{"compound": "amorphous InGaZnO_x (In/Ga/Zn molar ratio 3/1/2)", "system": "O atom (bonded to 1 In, 1 Ga and 2 Zn; to 1 In and 2 Zn without the defect; 3.63 Å from the defect) at interstitial H (charge +1; as a hydroxyl; nearest metals In at 2.5 Å, Zn at 2.5 Å, Zn at 2.5 Å, Ga at 2.7 Å and Ga at 3.0 Å)", "method": "LAK on r2SCAN geometries", "remark": "such values missed their lab check; a learned potential made the glass", "quadrupole coupling C_Q of ¹⁷O [MHz]": -3.20}
{"compound": "a-GaZnO (Ga:Zn = 2:1)", "system": "O atom (bonded to 3 Ga; 3.27 Å from the defect) at an O vacancy holding one H (charge -1; as H on metal; the missing O was bonded to 2 Ga and 1 Zn; nearest metals Ga at 1.4 Å, Zn at 1.5 Å, Ga at 2.1 Å, Zn at 3.1 Å and Ga at 3.3 Å)", "method": "r²SCAN", "remark": "such values missed their lab check; a learned potential made the glass; metals trap two of the electrons, and in HSE06 such forms are almost never as stable as charge +1", "quadrupole coupling C_Q of ¹⁷O [MHz]": 5.48, "field-gradient asymmetry η": 0.31}
{"compound": "low-density amorphous structure of InGaZnO4 at 5.53 grams per cubic centimetre", "system": "O atom (of a hydroxyl; neighbours Zn at 1.93 Å (which has 4 O), Ga at 1.96 Å (5 O); H at 0.981 Å; 0.98 Å from the defect) at interstitial H (charge -1; as a hydroxyl; nearest metals Ga at 2.4 Å, Zn at 2.5 Å, Zn at 2.5 Å, Zn at 2.9 Å and Ga at 3.1 Å)", "method": "LAK on r2SCAN geometries", "remark": "such values missed their lab check; a learned potential made the glass; it may ionize in a larger cell; metals trap two of the electrons, and in HSE06 such forms are almost never as stable as charge +1; includes a lasting rearrangement of the glass; the sign means little, as η is near 1", "quadrupole coupling C_Q of ¹⁷O [MHz]": 6.16, "field-gradient asymmetry η": 0.92}
{"compound": "amorphous InGaZnO_x (In/Ga/Zn molar ratio 4/2/3)", "system": "O atom (bonded to 3 In and 1 Zn; 3.49 Å from the defect) at an O vacancy (charge +2; the missing O was bonded to 1 In, 2 Ga and 1 Zn; nearest metals In at 2.2 Å, Ga at 2.2 Å, Ga at 2.4 Å, Zn at 3.1 Å and Ga at 3.2 Å)", "method": "HSE06 on r2SCAN geometries", "remark": "such values missed their lab check; a learned potential made the glass; the structure isn't a minimum in HSE06", "quadrupole coupling C_Q of ¹⁷O [MHz]": 2.93}
{"compound": "a-GaZnO (Ga:Zn = 5:1)", "system": "O atom (bonded to 3 Ga; 3.06 Å from the defect) at interstitial H (charge -1; as H on metal; nearest metals Ga at 1.6 Å, Ga at 2.4 Å, Ga at 2.9 Å, Ga at 3.0 Å and Zn at 3.1 Å)", "method": "HSE06 on r2SCAN geometries", "remark": "such values missed their lab check; a learned potential made the glass; usually not the lowest form at this charge", "quadrupole coupling C_Q of ¹⁷O [MHz]": 3.07}
{"compound": "a-InGaO (In:Ga = 1:5)", "system": "O atom (bonded to 3 Ga; 3.29 Å from the defect) at interstitial H (charge +1; as a hydroxyl; nearest metals Ga at 2.5 Å, Ga at 2.5 Å, Ga at 2.7 Å, Ga at 2.8 Å and Ga at 3.1 Å)", "method": "r²SCAN", "remark": "such values missed their lab check; a learned potential made the glass", "quadrupole coupling C_Q of ¹⁷O [MHz]": 5.44, "field-gradient asymmetry η": 0.18}
{"compound": "amorphous InGaZnO_x (In/Ga/Zn molar ratio 1/3/2)", "system": "O atom (bonded to 1 In and 2 Ga; 2.48 Å from the defect) at an O vacancy holding one H (charge -1; as H on metal; the missing O was bonded to 1 In, 1 Ga and 2 Zn; nearest metals Zn at 1.4 Å, Ga at 1.6 Å, Zn at 2.3 Å, In at 2.4 Å and Ga at 3.4 Å)", "method": "HSE06 on r2SCAN geometries", "remark": "such values missed their lab check; a learned potential made the glass; it may ionize in a larger cell; metals trap two of the electrons, and in HSE06 such forms are almost never as stable as charge +1", "quadrupole coupling C_Q of ¹⁷O [MHz]": 4.92}
{"compound": "a-GaZnO (Ga:Zn = 1:1)", "system": "O atom (bonded to 1 Ga and 3 Zn; 3.49 Å from the defect) at interstitial H (charge +1; as a hydroxyl; nearest metals Ga at 2.4 Å, Ga at 2.5 Å, Ga at 2.5 Å, Zn at 2.6 Å and Zn at 2.7 Å)", "method": "r²SCAN", "remark": "such values missed their lab check; a learned potential made the glass", "quadrupole coupling C_Q of ¹⁷O [MHz]": 2.57, "field-gradient asymmetry η": 0.13}
{"compound": "amorphous InGaZnO_x (In/Ga/Zn molar ratio 1/1/2)", "system": "O atom (bonded to 2 Ga and 2 Zn; 2.61 Å from the defect) at interstitial H (charge -1; as H on metal; nearest metals Zn at 1.6 Å, Zn at 1.9 Å, Zn at 2.6 Å, Ga at 2.8 Å and Zn at 3.2 Å)", "method": "HSE06 on r2SCAN geometries", "remark": "such values missed their lab check; a learned potential made the glass; usually not the lowest form at this charge", "quadrupole coupling C_Q of ¹⁷O [MHz]": 2.94}
{"compound": "amorphous form of Ga2O3", "system": "O atom (bonded to 3 Ga at 1.84 to 1.93 Å), quenched sample no. 3, free of defects", "method": "r2SCAN with semicore states", "remark": "such values missed their lab check; a learned potential made the glass", "quadrupole coupling C_Q of ¹⁷O [MHz]": 5.15}
{"compound": "amorphous InGaZnO_x (In/Ga/Zn molar ratio 2/1/1)", "system": "O atom (bonded to 1 In and 3 Zn; to 1 In and 4 Zn without the defect; 3.73 Å from the defect) at an O vacancy (charge +2; the missing O was bonded to 2 In and 1 Ga; nearest metals In at 2.2 Å, Ga at 2.7 Å, Zn at 2.7 Å, In at 2.7 Å and Zn at 3.0 Å)", "method": "r²SCAN", "remark": "such values missed their lab check; a learned potential made the glass", "quadrupole coupling C_Q of ¹⁷O [MHz]": 1.84, "field-gradient asymmetry η": 0.16}
{"compound": "amorphous form of In2O3", "system": "O atom (bonded to 4 In; 2.53 Å from the defect) at an O vacancy holding one H (charge -1; as H on metal; the missing O was bonded to 3 In; nearest metals In at 1.4 Å, In at 1.9 Å, In at 2.3 Å, In at 3.1 Å and In at 3.8 Å)", "method": "HSE06 on r2SCAN geometries", "remark": "such values missed their lab check; a learned potential made the glass; metals trap two of the electrons, and in HSE06 such forms are almost never as stable as charge +1", "quadrupole coupling C_Q of ¹⁷O [MHz]": 0.74}
{"compound": "amorphous In-Zn oxide (In:Zn = 1:3)", "system": "O atom (bonded to 4 Zn at 1.93 to 2.01 Å), defect-free, quenched sample 2", "method": "r²SCAN", "remark": "such values missed their lab check; a learned potential made the glass", "quadrupole coupling C_Q of ¹⁷O [MHz]": 2.15, "field-gradient asymmetry η": 0.64}
{"compound": "amorphous In-Ga-Zn oxide (In:Ga:Zn = 1:1:4)", "system": "O atom (bonded to 1 In, 1 Ga and 1 Zn; 3.45 Å from the defect) at interstitial H (charge -1; as a hydroxyl; nearest metals Zn at 2.5 Å, Zn at 2.6 Å, In at 2.7 Å, In at 2.8 Å and Zn at 2.9 Å)", "method": "HSE06 on r2SCAN geometries", "remark": "such values missed their lab check; a learned potential made the glass; it may ionize in a larger cell; metals trap two of the electrons, and in HSE06 such forms are almost never as stable as charge +1", "quadrupole coupling C_Q of ¹⁷O [MHz]": -4.27}
{"compound": "amorphous In-Zn oxide (In:Zn = 1:1)", "system": "O atom (bonded to 3 In at 2.03 to 2.17 Å), defect-free, quenched sample 1", "method": "HSE06 on r2SCAN geometries", "remark": "such values missed their lab check; a learned potential made the glass", "quadrupole coupling C_Q of ¹⁷O [MHz]": 6.47}
{"compound": "a-InZnO (In:Zn = 1:5)", "system": "O atom (bonded to 1 In and 3 Zn at 1.92 to 2.25 Å) (the higher in coupling of 2 such), quenched sample no. 1, free of defects", "method": "LAK on r2SCAN geometries", "remark": "such values missed their lab check; a learned potential made the glass", "quadrupole coupling C_Q of ¹⁷O [MHz]": -1.47}